First-principles data

According to DFT-PBEsol, the (110) surface of zinc-blende ZnSe [F-43m] (11.9 Å film) has a surface energy γ of 0.41 J/m². As measured, it has a surface energy of 0.6 J/m² ((110) face, fracture energy, fracture experiments). At the PW91 level, the Ta2CN (100) surface [Imm2, #44] (slab thickness = 6.0 Å) shows a N(E) within ~0.2 eV of EF of 0.623 states/eV per atom. According to PBE+D3(BJ), a neutral vacant tungsten site (site 2 of 3) in NbW3S8 [Pmm2, #25] (supercell size: 24 atoms, reference: pure elements) has a defect formation energy of 5.46 eV. At the PET-OMat-S (machine-learned potential) level, NbVC [P3m1, #156] shows an elastic stiffness constant C44 of 55.68 GPa, a Voigt-Reuss-Hill Poisson ratio ν_VRH of 0.338, a polycrystalline longitudinal elastic wave velocity vl of 6.710 km/s, an isotropic aggregate VS of 3.322 km/s and an elastic Debye temperature θD of 476.7 K.